* Ni9Zn2Sb (P4/mmm, tetragonal), substitutional As on the Sb site, 1 in 4: optPBE-vdW (remark: doubtful: it includes the strain energy of another functional's geometry) ΔE_sub -0.10 eV